Task: estimate the OFR2 result for the hafnium zirconium titanium nitride HfZr4TiN6 in P4mm.
Answer: electronic DOS in a window of about ±0.4 eV centered on the Fermi energy 0.358 states/eV per atom

Q: What does optPBE-vdW give for BSiPN4 in R3 (+4.5% biaxial strain in the (10-10) plane)?
A: The strain-induced change in total energy is 63.27 meV per atom and the average in-plane stress (σxx + σyy)/2 (tensile > 0) is 17.88 GPa.

Task: estimate the r2SCAN result for Co2ZnSn intermetallic in Fm-3m (+1.6% biaxial strain in the (110) plane).
Answer: lowest zone-center optical phonon frequency (negative if imaginary) 162.2 cm⁻¹

Q: What does MACE-MPA-0 (machine-learned potential) give for the magnesium zinc lead arsenide MgZnPb2As4 in I-4 (remark: without LO-TO splitting)?
A: The highest-frequency Γ mode without LO–TO splitting is 307 cm⁻¹.

Task: estimate the PET-MAD-S 1.6 (machine-learned potential) result for CdAl4As4S in R3m (+0.75% biaxial strain in the (0001) plane).
Answer: directionally averaged lattice thermal conductivity κL at room temperature 19.83 W/(m·K), lattice thermal conductivity κ⊥ (normal to c) at room temperature 25.79 W/(m·K) and orientation-averaged phonon thermal conductivity at room temperature for isotopically pure material 20.11 W/(m·K)

Task: estimate the PBEsol result for TiCu4Al3 intermetallic in P4/mmm.
Answer: V/N 13 Å3/atom

Q: What does MS0 give for ScGaO3 in R-3c?
A: The hole effective mass mh* harmonically averaged over directions is 1.241 m₀.

Q: What does r2SCAN+SOC give for HfNb2Si2C5 in R3m (remark: doubtful: the average over energy may be far from the value at the Fermi level itself, and can even change the other way)?
A: The electronic DOS in a window of about ±0.2 eV centered on the Fermi energy is 0.346 states/eV per atom.

Task: estimate the GW (G₀W₀@r2SCAN) result for MgCd7O8 in P3m1.
Answer: theoretical lowest direct bandgap 0.686 eV

Task: estimate the PBEsol result for InB4PAs4 in I-4.
Answer: theoretical band-gap energy 1.1 eV

Task: estimate the rMS-RPBEl result for BaNi2Cd in R-3m (on the lattice of BaRh2Cd).
Answer: electronic DOS in a window of about ±0.2 eV centered on the Fermi energy 0.749 states/eV per atom and ⟨vF⟩ 4.212 10⁵ m/s

Task: estimate the rev-vdW-DF2 result for the niobium molybdenum sulfide Nb3MoS8 in R3m (remark: doubtful: it includes the strain energy of another functional's geometry).
Answer: E_f -1.2 eV per atom

Q: What does evGW0@r2SCAN give for Ca4LaB3O10 in Cm (at 5 GPa)?
A: The theoretical band-gap energy is 7.2 eV.

Task: estimate the r2SCAN+D3(BJ) result for Ge2STe3 in Cm (remark: without LO-TO splitting).
Answer: highest-frequency Γ mode without LO–TO splitting 383 cm⁻¹

Task: estimate the r2SCAN result for copper indium diselenide in P-4m2 (-3% biaxial strain in the (001) plane).
Answer: directionally averaged lattice thermal conductivity κL at room temperature 7.650 W/(m·K), lattice thermal conductivity κ⊥ (normal to c) at room temperature 7.852 W/(m·K), c-axis lattice thermal conductivity at room temperature 7.245 W/(m·K) and orientation-averaged phonon thermal conductivity at room temperature for isotopically pure material 7.717 W/(m·K)
Experiment gives unstrained CuInSe2 (I-42d) a thermal conductivity of 3.7 W/(m K) (298 K). Experiment gives unstrained CuInSe2 (chalcopyrite, I-42d) a thermal conductivity of 3.7 W/(m K) (300 K) and a thermal conductivity of 0.086 W/(cm K).

Q: What does rSCAN give for Y2PdAl6 in P-3m1?
A: The theoretical band-gap energy is 0.0 eV.